Calculated properties

1. amorphous In-Zn oxide (In:Zn = 2:1), O atom (bonded to 2 In and 2 Zn; 2.83 Å from the defect) at an O vacancy with one H 3.8 Å away (charge -1; as H on metal; the missing O was bonded to 3 In and 1 Zn; the metals nearest to the vacant site are Zn at 1.8 Å, In at 1.8 Å, In at 2.2 Å, Zn at 2.9 Å and In at 3.2 Å): r2SCAN meta-GGA (remark: not checked against measurements; a learned potential made the glass; it may ionize in a larger cell; metals trap two of the electrons, and in HSE06 such forms are almost never as stable as charge +1; without the cell's charged background, about 0.2 eV higher per unit of positive charge; with the core hole its sign may differ) initial-state O 1s core-level binding energy shift relative to the O average in the defect-free film 0.51 eV, initial-state O 1s core-level binding energy shift relative to the same atom in the defect-free structure 0.18 eV
2. In–O bond cleavage by F⁻ in the indium silicate cluster model In(OH)<sub>2</sub>(H<sub>2</sub>O)-OSi(OH)<sub>3</sub> in aqueous solution, explicit solvation by 3 further H2O, 1 mol dm⁻³ etchant, mechanism in which the metal first coordinates the new ligand: LC-ωPBE-D3(BJ)/SMD//B3LYP-D4 (remark: this method missed its lab check; includes the metal's uptake of water; the metal may hold too few waters; forms with a further bridge, which can be much lower, were left out) ΔG(separated reactants → product complex) at 25 °C -8.3 kJ/mol
3. beta-Ga<sub>2</sub>O<sub>3</sub> [C2/m, #12], oxygen vacancies, O site, CN = 3, incl. 2 Ga_oct, q = +2: PBEsol (partly with r2SCAN force constants) + T-matrix (remark: not checked against measurements; the defect's scattering is probably a little low; a charged defect's resonance can depend on the cell's size; a lower structure may have been missed; this charge state may not be the stable one) frequency of the lowest phonon-scattering resonance, sharp or broad, determined from scattering phase shifts 2.0 THz
4. diamond (C), substitutional niobium, charge 0, spin 1/2, about D2d symmetry, nucleus: C with 4 C at 1.54 to 1.56 Å, 2.96 Å from the atom with the most spin, mean of 4 alike: HSE06 hybrid DFT carbon-13 contact hyperfine coupling -1.58 MHz, dipolar ¹³C hyperfine coupling constant T (A∥ = a<sub>iso</sub> + 2T) 0.55 MHz, spin density integrated over the atom's Voronoi cell -0.001 electrons, p-orbital spin population in the atom's PAW sphere -0.001 electrons